Simulation summary

Formula & Space group & Functional & Result \\
\hline
Mg$_4$GaSi$_3$ & #25 & r2SCAN & Ga 4s PDOS at E$_F$ (states/eV/Ga atom) 0.088; Ga 4p PDOS at E$_F$ (states/eV/Ga atom) 0.32; Si 3p PDOS at E$_F$ (states/eV/Si atom) 0.33 \\
Ca$_2$MgZn$_4$Ga$_3$ & #115 & r2SCAN & Ca 3d PDOS at E$_F$ (states/eV/Ca atom) 0.43; Zn 3d PDOS at E$_F$ (states/eV/Zn atom) 0.013; Ga 4s PDOS at E$_F$ (states/eV/Ga atom) 0.026; Ga 4p PDOS at E$_F$ (states/eV/Ga atom) 0.62 \\
CoMnCr$_2$Se$_6$ & #146 & r2SCAN & Co 3d PDOS at E$_F$ (states/eV/Co atom) 0.39; Mn 3d PDOS at E$_F$ (states/eV/Mn atom) 0.31; Cr 3d PDOS at E$_F$ (states/eV/Cr atom) 0.22; Se 4p PDOS at E$_F$ (states/eV/Se atom) 0.31 \\
Ca$_2$Rh$_2$ZnAl & #72 & r2SCAN & Ca 3d PDOS at E$_F$ (states/eV/Ca atom) 0.30; Rh 4d PDOS at E$_F$ (states/eV/Rh atom) 0.33; Zn 3d PDOS at E$_F$ (states/eV/Zn atom) 0.010; Al 3p PDOS at E$_F$ (states/eV/Al atom) 0.36 \\
YCoGe$_2$ & #63 & r2SCAN & Y 4d PDOS at E$_F$ (states/eV/Y atom) 0.45; Co 3d PDOS at E$_F$ (states/eV/Co atom) 0.72; Ge 4s PDOS at E$_F$ (states/eV/Ge atom) 0.030; Ge 4p PDOS at E$_F$ (states/eV/Ge atom) 0.20 \\
SrAg2MnBr8 & P2/m & r2SCAN+U+rVV10 & Ag 4d PDOS at E$_F$ (states/eV/Ag atom) 0.49; Sr 4d PDOS at E$_F$ (states/eV/Sr atom) 0.017; Mn 3d PDOS at E$_F$ (states/eV/Mn atom) 0.37; Br 4p PDOS at E$_F$ (states/eV/Br atom) 0.44 \\
AgNiPdF$_6$ & #102 & r2SCAN+U & Ag 4d PDOS at E$_F$ (states/eV/Ag atom) 0.51; Ni 3d PDOS at E$_F$ (states/eV/Ni atom) 0.028; Pd 4d PDOS at E$_F$ (states/eV/Pd atom) 0.46; F 2p PDOS at E$_F$ (states/eV/F atom) 0.096 \\
Y$_3$MgPt$_8$ & #160 & r2SCAN & Y 4d PDOS at E$_F$ (states/eV/Y atom) 0.39; Pt 5d PDOS at E$_F$ (states/eV/Pt atom) 0.30 \\
CuMg14FeO16 & Pmmm & r2SCAN+U & Cu 3d PDOS at E$_F$ (states/eV/Cu atom) 1.15; Fe 3d PDOS at E$_F$ (states/eV/Fe atom) 1.24; O 2p PDOS at E$_F$ (states/eV/O atom) 0.049 \\
Ta$_6$GaAl & #148 & r2SCAN & Ta 5d PDOS at E$_F$ (states/eV/Ta atom) 1.11; Ga 4s PDOS at E$_F$ (states/eV/Ga atom) 0.037; Ga 4p PDOS at E$_F$ (states/eV/Ga atom) 0.34; Al 3p PDOS at E$_F$ (states/eV/Al atom) 0.32 \\
ZrBeSi & #194 & r2SCAN & Zr 4d PDOS at E$_F$ (states/eV/Zr atom) 0.29; Si 3p PDOS at E$_F$ (states/eV/Si atom) 0.041 \\
Mn$_2$Fe$_4$Ge$_2$C & #69 & r2SCAN & Mn 3d PDOS at E$_F$ (states/eV/Mn atom) 0.48; Fe 3d PDOS at E$_F$ (states/eV/Fe atom) 0.47; Ge 4s PDOS at E$_F$ (states/eV/Ge atom) 0.016; Ge 4p PDOS at E$_F$ (states/eV/Ge atom) 0.17; C 2p PDOS at E$_F$ (states/eV/C atom) 0.12 \\
Cu$_{14}$ZnSi & #38 & r2SCAN & Cu 3d PDOS at E$_F$ (states/eV/Cu atom) 0.11; Zn 3d PDOS at E$_F$ (states/eV/Zn atom) 0.012; Si 3p PDOS at E$_F$ (states/eV/Si atom) 0.45 \\
FePd$_9$Sn$_2$ & #123 & r2SCAN & Fe 3d PDOS at E$_F$ (states/eV/Fe atom) 0.33; Pd 4d PDOS at E$_F$ (states/eV/Pd atom) 0.41; Sn 5s PDOS at E$_F$ (states/eV/Sn atom) 0.087; Sn 5p PDOS at E$_F$ (states/eV/Sn atom) 0.23 \\
Sr2Cu3GaGe4 & P-4m2 & r2SCAN & Sr 4d PDOS at E$_F$ (states/eV/Sr atom) 0.27; Cu 3d PDOS at E$_F$ (states/eV/Cu atom) 0.14; Ga 4s PDOS at E$_F$ (states/eV/Ga atom) 0.059; Ga 4p PDOS at E$_F$ (states/eV/Ga atom) 0.11; Ge 4s PDOS at E$_F$ (states/eV/Ge atom) 0.036; Ge 4p PDOS at E$_F$ (states/eV/Ge atom) 0.44 \\
ScRu4Ge3 & I4/mmm & r2SCAN & Sc 3d PDOS at E$_F$ (states/eV/Sc atom) 0.14; Ru 4d PDOS at E$_F$ (states/eV/Ru atom) 0.24; Ge 4s PDOS at E$_F$ (states/eV/Ge atom) 0.044; Ge 4p PDOS at E$_F$ (states/eV/Ge atom) 0.071 \\